Calculations on a-Si30.3Zn4.5O65.2 with r2SCAN meta-GGA (remark: a learned potential made the glass) yield a static dielectric constant of 4.40.

Calculations on FeZrNbB metallic glass (atomic ratio Fe:Zr:Nb:B = 63:16:5:16) with r2SCAN meta-GGA (remark: a learned potential made the glass) yield a mass density ρ_m of 7.278 g cm⁻³, an average bond length d_avg of 2.618 Å and a formation energy per atom of -0.0138 eV/atom.

Calculations on a-Zr21.4La6.9Ta3.1Y3.1O65.5 with r2SCAN meta-GGA (remark: a learned potential made the glass) yield a static dielectric constant of 23.9.

With r2SCAN meta-GGA, we obtain for a-Ga21.3Mg12.8In8.5O57.4 (remark: a learned potential made the glass) a static dielectric constant of 12.4.

With r²SCAN+rVV10, we obtain for a-GeSiSeS (atomic ratio Ge:Si:Se:S = 25:8:33:34) (remark: a learned potential made the glass) a mass density ρ_m of 3.210 g cm⁻³, an E of 14.9 GPa, an average coordination number of 2.65, an average bond length d_avg of 2.281 Å and a formation energy per atom of -0.307 eV/atom.

Calculations on a-SbTeSe (atomic ratio Sb:Te:Se = 56:31:13) with r2SCAN meta-GGA (remark: a learned potential made the glass) yield a static dielectric constant of 42.5.

Calculations on a-Hf23.4Al9.4Zr2.1O65.1 with r2SCAN meta-GGA (remark: a learned potential made the glass) yield a static dielectric constant of 18.2.

With r²SCAN+rVV10, we obtain for a-Si–La–Zr–O–N (20.2 at.% Si, 11.2 at.% La, 7.4 at.% Zr, 39.8 at.% O and 21.4 at.% N) (remark: a learned potential made the glass) a mass density ρ_m of 4.596 g cm⁻³, an E of 114 GPa, an avg. CN of cations of 5.32, an average bond length d_avg of 2.131 Å and a formation energy per atom of -2.66 eV/atom.

With r²SCAN with HSE06's shift, we obtain for a-Hf14.5Zr8.1La2Te9.1O66.3 (remark: a learned potential made the glass) a calculated optical band gap (Tauc) of 4.17 eV and a n at 633 nm of 2.107.

With r2SCAN meta-GGA, we obtain for FeSiB metallic glass (atomic ratio Fe:Si:B = 73:13:14) (remark: a learned potential made the glass) a mass density ρ_m of 6.974 g cm⁻³, an average coordination number of 12.2, an average bond length d_avg of 2.497 Å and a formation energy per atom of -0.0477 eV/atom.

With r2SCAN meta-GGA, we obtain for amorphous Ge21Sb11Se68 (remark: a learned potential made the glass) a static dielectric constant of 10.4.

With r²SCAN with HSE06's shift, we obtain for a-Si16.6P8.6Al8O66.8 (remark: a learned potential made the glass) a calculated optical band gap (Tauc) of 7.09 eV and a n at 633 nm of 1.481.

With r2SCAN meta-GGA, we obtain for amorphous Hf59Nb20La11Al10 oxide (remark: a learned potential made the glass) a static dielectric constant of 19.6.

Calculations on a-In24.5Si5.1Sn4.4W2.6O63.4 with r2SCAN meta-GGA (remark: a learned potential made the glass) yield a static dielectric constant of 14.1.

Calculations on a-GeTeS (atomic ratio Ge:Te:S = 31:33:36) with r²SCAN with HSE06's shift (remark: a learned potential made the glass) yield a n at 1550 nm of 3.078.

With r²SCAN with HSE06's shift, we obtain for a-GeSiTe (atomic ratio Ge:Si:Te = 27:20:53) (remark: a learned potential made the glass; this method failed a lab check: Tauc gap, between like materials) a calculated optical band gap (Tauc) of 0.708 eV.

With r²SCAN+D3, we obtain for a-GaGeTeSe (atomic ratio Ga:Ge:Te:Se = 13:18:16.6:52.4) (remark: a learned potential made the glass) a formation energy per atom of -0.245 eV/atom.

With r2SCAN meta-GGA, we obtain for a-Si–La–B–O–N (27.2 at.% Si, 10.4 at.% La, 2.4 at.% B, 33 at.% O and 27 at.% N) (remark: a learned potential made the glass) a static dielectric constant of 11.8.

With r2SCAN meta-GGA, we obtain for a-Sn21.7Si9.3Zn3.4O65.5 (remark: a learned potential made the glass) a static dielectric constant of 11.6.

With r2SCAN meta-GGA, we obtain for a-Si19.8Zn6.7B6Al4.9O62.6 (remark: a learned potential made the glass) a static dielectric constant of 5.11.

With a learned potential, we obtain for amorphous Y35Sc29Si22Al14 oxide a ρ_mass of 3.946 g cm⁻³, an atom density of 77.65 atoms/nm³ and a cation coordination number (average) of 5.545.

Calculations on a-Si21.8Ca6.5Li5.3Ti4.6O61.8 with r²SCAN with HSE06's shift (remark: a learned potential made the glass) yield a calculated optical band gap (Tauc) of 5.03 eV and a n at 633 nm of 1.616.

Calculations on a-Ta26.3La3.2O70.5 with r²SCAN with HSE06's shift (remark: a learned potential made the glass) yield a calculated optical band gap (Tauc) of 4.71 eV and a n at 633 nm of 2.066.

Calculations on a-B22.1Si9.2Y6.9O61.8 with r²SCAN with HSE06's shift (remark: a learned potential made the glass) yield a calculated optical band gap (Tauc) of 6.94 eV and a n at 633 nm of 1.616.

Calculations on a-Hf18.5Al11.3Y6.5O63.7 with r²SCAN with HSE06's shift (remark: a learned potential made the glass) yield a calculated optical band gap (Tauc) of 5.69 eV and a n at 633 nm of 1.966.

Calculations on a-InGeAsSe (atomic ratio In:Ge:As:Se = 10:8:50:32) with r²SCAN+rVV10 (remark: a learned potential made the glass) yield a mass density ρ_m of 4.948 g cm⁻³, an E of 29.0 GPa, an average coordination number of 3.02, an average bond length d_avg of 2.526 Å and a formation energy per atom of -0.0952 eV/atom.

Calculations on a-Si25.9P4Y3.3O66.8 with r²SCAN with HSE06's shift (remark: a learned potential made the glass) yield a calculated optical band gap (Tauc) of 7.04 eV and a n at 633 nm of 1.537.

With r²SCAN with HSE06's shift, we obtain for a-In21.5Zn15W4.1O59.4 (remark: a learned potential made the glass) a n at 633 nm of 2.120.

With r²SCAN+rVV10, we obtain for a-Al20.8Ti11.3Y5.7O62.3 (remark: a learned potential made the glass) a mass density ρ_m of 3.788 g cm⁻³, an E of 136 GPa, an avg. CN of cations of 5.22, an average bond length d_avg of 1.951 Å and a formation energy per atom of -3.36 eV/atom.

With HSE06 hybrid DFT, we obtain for a-AsSbTeSe (atomic ratio As:Sb:Te:Se = 41:18:27.5:13.5) (remark: a learned potential made the glass) a calculated bandgap without tail states of 1.41 eV.

With r²SCAN+rVV10, we obtain for a-Zr17Ti16.3O66.7 (remark: a learned potential made the glass) a mass density ρ_m of 4.801 g cm⁻³, an E of 137 GPa, an avg. CN of cations of 6.21, an average bond length d_avg of 2.054 Å and a formation energy per atom of -3.49 eV/atom.

With r²SCAN+rVV10, we obtain for a-Al19Hf12Zr5.5O63.5 (remark: a learned potential made the glass) a mass density ρ_m of 5.975 g cm⁻³, an E of 143 GPa, an avg. CN of cations of 5.50, an average bond length d_avg of 1.980 Å and a formation energy per atom of -3.46 eV/atom.